Computed values

When hexagonal AlZn$_3$ [P6$_3$/mmc] is calculated with r2SCAN (remark: doubtful: it includes the strain energy of another functional's geometry), the ΔE$_{mix}$ vs. P63/mmc Al and P63/mmc Zn is 58.09 meV/atom.